According to r²SCAN+rVV10, LiGeSbSe3 (space group P3m1) has a magnetic moment of 0.00 Bohr magnetons per atom. At the r²SCAN+rVV10 level, LuCuAsO (space group P4/nmm) shows a magnetic moment of 0.00 Bohr magnetons per atom.